With rev-vdW-DF2, we obtain for N2H4 adsorbed on Mo(321) precovered with 6.3 Br per nm² (1.11 nm² cell) a shortest bond from adsorbate N to surface Mo of 2.27 Å, a N-H bond length within the adsorbate of 1.03 Å and a N-N bond length within the adsorbate of 1.47 Å.